We ran DFT-r2SCAN on Bi(SeO3)Cl (P212121) and found that its bandgap pressure coefficient αP is -84.0 meV/GPa, its theoretical volumetric deformation potential of the energy gap is 1.76 eV, its theoretical direct-gap volume deformation potential aV is 1.51 eV and its bulk modulus B is 20.9 GPa.

When Rb2Li2ZrTe4 (C222) is calculated with r2SCAN+rVV10, the bandgap pressure coefficient αP is -115 meV/GPa, the theoretical volumetric deformation potential of the energy gap is 1.84 eV, the theoretical direct-gap volume deformation potential aV is 1.84 eV and the bulk modulus B is 16.0 GPa.